DFT results

compound; symmetry; functional; remark; result; experiment
NaFeSe₂ (sodium iron selenide); C2/c; r2SCAN+rVV10; -; "largest atom-resolved magnetic moment 3.35 μ_B; saturation magnetization 0.00 T"; -
Li₂NiRu₃Si₂ (lithium nickel ruthenium silicide); R3m; r²SCAN; the magnetic order is undecided; "largest atom-resolved magnetic moment 0.24 μ_B; saturation magnetization 0.09 T; Fermi-level spin polarization magnitude 40 %; energy advantage of parallel spin alignment over the best alternative arrangement 0.9 meV per magnetic atom"; -
La₂Os₂I (lanthanum osmium iodide); P6₃/mmc; r2SCAN+rVV10; -; "largest atom-resolved magnetic moment 0.03 μ_B; saturation magnetization 0.02 T; Fermi-level spin polarization magnitude 2 %"; -
intermetallic ZrTi₆Nb; R3m; r²SCAN; -; "largest atom-resolved magnetic moment 1.03 μ_B; saturation magnetization 0.00 T; Fermi-level spin polarization magnitude 0.0 %"; -
K₂NiP (potassium nickel phosphide); P2₁/m; r2SCAN+rVV10; the magnetic order is undecided; "largest atom-resolved magnetic moment 0.24 μ_B; saturation magnetization 0.00 T; Fermi-level spin polarization magnitude 0.0 %; energy advantage of parallel spin alignment over the best alternative arrangement -1.8 meV per magnetic atom"; -
RuOCl2; Immm; rev-vdW-DF2; -; "largest atom-resolved magnetic moment 0.24 μ_B; saturation magnetization 0.00 T; energy advantage of parallel spin alignment over the best alternative arrangement -6 meV per magnetic atom"; -
tetragonal MnFeAs; P4/nmm; r²SCAN; -; "largest atom-resolved magnetic moment 3.95 μ_B; Fermi-level spin polarization magnitude 0.0 %"; ordered moment = 3.6 μB (for Mn, neutron diffraction)
Mn₂NH; P4/mmm; r²SCAN; -; "largest atom-resolved magnetic moment 3.22 μ_B; saturation magnetization 0.07 T; Fermi-level spin polarization magnitude 22 %; energy advantage of parallel spin alignment over the best alternative arrangement -161 meV per magnetic atom"; -